{"formula": "amorphous Al2O3 with 7.2 F per nm²", "case": "surface Al atom (bonded to F and 3 O, and to C of the adsorbate; 1.4 Å below the adsorbate-free surface's top heavy atom) beside intact adsorbed AlEt3, coverage 0.90 per nm²", "xc": "PBEsol ΔSCF on r2SCAN+rVV10 geometries", "remark": "its lab check passed, but had no case like this; one small patch, and a learned potential made the glass; the surface is metastable, as it has a lower form; partly dissociated, with a bond stretched by over 18%; a bond of the surface opens", "core-level Al 2p3/2 binding-energy shift (relative to the substrate's own line) [eV]": -0.34}